Calculated properties

HISS run on TaV2SiC4 [P3m1], -2% biaxial strain in the (10-10) plane finished: V/N = 11.2 Å3/atom
PET-MAD-S 1.6 (machine-learned potential) run on Br2 Li4 O1 [I4/mmm, No. 139], uniaxial strain ∥ [110]: +1.5% finished: E_strained − E_unstrained = 0.726 meV atom⁻¹, σ (uniaxial, tension positive) = 1.006 GPa
r2SCAN run on Ag2 Al3 Hf1 Ni1 Ti2 [Amm2, No. 38] finished: density of states N(E) averaged over approximately E_F ± 0.2 eV = 0.560 states/eV per atom
PBEsol run on In1 Se4 Ta1 [P2/c, No. 13], uniaxial strain ∥ [100]: -1% (remark: without LO-TO splitting) finished: maximum zone-center phonon frequency (no LO-TO splitting) = 225 cm-1
r2SCAN+rVV10 run on BaSrCaFeO6 [F-43m] finished: computed electronic band gap = 0.00 eV
BLYP run on Ir2 Nb1 [I4/mmm, No. 139] finished: V/N = 16.9 Å3/atom
r2SCAN run on HfOsIrAl [F-43m] (remark: doubtful) finished: CBM effective mass = 0.40 m_0
SevenNet-0 (machine-learned potential) run on SrAuF5 [P-1] finished: bulk modulus B_0 = 19 GPa
r2SCAN0 run on B1 Cu1 Hg1 S4 Zn1 [I-4, No. 82] finished: computed smallest valence-to-conduction band gap at the same k-point = 2.821 eV
LDA run on Bi2 Ca1 O6 Zr1 [R3, No. 146] finished: computed smallest valence-to-conduction band gap at the same k-point = 3.253 eV
r2SCANh run on Au1 Br3 Fr4 [Cmmm, No. 65] finished: V/N = 51.6 Å3/atom
r2SCAN run on NiPdZn10 [C2/m] finished: mass per unit volume = 8.416 g cm⁻³, mean nearest-neighbor separation = 2.619 angstrom, a-axis lattice constant = 7.639 angstrom, b lattice parameter = 7.381 angstrom, c = 6.040 angstrom, conventional unit-cell parameter β = 108.4 deg